First-principles data

La3BiO6 (P21/c); HSE; theoretical band gap 4.19 eV
CdGaSbS (R3m); r2SCAN+rVV10; lattice thermal conductivity in its best direction at 300 K by the Boltzmann equation in r2SCAN 12.74 W/(m K)